DFT results

According to r2SCAN, interstitial H near the interface of SiO2 on the polar faces of GaN (3.9 Å into the amorphous SiO2 from interface 2, the N face, (000-1), of GaN against SiO2, bonded to 1 O at charge +1, bonded to 1 Ga at charge -1) (remark: one site in one model; shallow levels aren't counted) has a stable charge across the gap of GaN of 1 e. According to r2SCAN, an N dangling bond (backed by three Ga) with added H near the interface of Al2SiO5 on GaN(0001) (at a depth of 1.3 Å in GaN, measured from interface 2 between its N face (000-1) and Al2SiO5) (remark: one site in one model; shallow levels aren't counted; a lower structure may be missing) has a stable charge across the gap of GaN of 0.00 e. According to HISS, an O vacancy with added 2 F near the interface of Al2O3 on GaN(0001) (0.8 Å into amorphous Al2O3 from interface 1 (Ga face, (0001), of GaN)) (remark: one site in one model; shallow levels aren't counted) has a stable charge across the gap of GaN of 0.00 e.